compound & system & theory & shortest H(adsorbate)-Ni(surface) bond length [Å] & largest adsorption-induced change in Si-H bond length [Å] & largest adsorption-induced change in Si-C bond length [Å] \\
\hline
SiHMe3 adsorbed on bare NiAl(110) & molecular adsorbate, areal density 1.08 nm⁻² & r2SCAN+rVV10 & 1.66 & 0.053 & -0.010 \\